Calculated properties

Task: estimate the MACE-MPA-0 (machine-learned potential) result for CaFe2PAs (I4mm) (-3% uniaxial strain along [100]).
Answer: energy relative to the unstrained structure 7.485 meV atom⁻¹ and applied uniaxial stress (σ > 0 for tension) -5.051 GPa

Task: estimate the rSCAN result for tetragonal Pd6FeMn (P4/mmm, no. 123).
Answer: net spin moment 1.15 μB per atom